Calculated properties

Ni31MnO32 (Pmmm, no. 47) was studied in r²SCAN+U, where its magnetization M equals 0.0 Bohr magnetons per atom.